According to optB86b-vdW on r²SCAN geometries, vacancy-mediated migration of manganese in TaN (tantalum(III) nitride) (P-6m2) (on the N sublattice, in a pair with one N vacancy) (remark: not checked against measurements) has a solute–vacancy binding energy (positive = attractive) of 0.87 eV.

At the RPBE on r²SCAN geometries level, vacancy-mediated migration of rhodium in RuTi (Pm-3m) (on the Ru sublattice, in a pair with one Ru vacancy) (remark: not checked against measurements) shows a solute–vacancy binding energy (positive = attractive) of 0.09 eV.

According to PBEsol on r²SCAN geometries, K migration by the vacancy mechanism in Ta2C (P-3m1) (on Ta's site, paired with a vacancy of Ta) (remark: not checked against measurements) has a solute–vacancy binding energy (positive = attractive) of 2.86 eV.

According to r²SCAN, vacancy-mediated migration of lanthanum in AuAl2 (gold dialuminide) (Fm-3m) (on the Al sublattice, in a pair with one Al vacancy) (remark: not checked against measurements) has a solute–vacancy binding energy (positive = attractive) of 1.86 eV.

At the optB86b-vdW on r²SCAN geometries level, vacancy-mediated migration of tin in NbN (niobium(III) nitride) (P-6m2) (on the N sublattice, in a pair with one N vacancy) (remark: not checked against measurements) shows a solute–vacancy binding energy (positive = attractive) of 0.50 eV.

At the PBEsol on r²SCAN geometries level, vacancy-mediated migration of calcium in N3Nb4 (I4/mmm) (on the Nb sublattice, in a pair with one Nb vacancy) (remark: not checked against measurements) shows a solute–vacancy binding energy (positive = attractive) of 0.03 eV.

According to optB86b-vdW on r²SCAN geometries, vacancy-mediated migration of sodium in Ta2N (tantalum heminitride) (P-31m) (on the Ta sublattice, in a pair with one Ta vacancy) (remark: not checked against measurements) has a solute–vacancy binding energy (positive = attractive) of 0.31 eV.

According to RPBE on r²SCAN geometries, vacancy-mediated migration of beryllium in ZrSi2 (zirconium disilicide) (Cmcm) (Si-site substitution with a V_Si partner, c < a < b setting) (remark: not checked against measurements) has a solute–vacancy binding energy (positive = attractive) of -0.24 eV.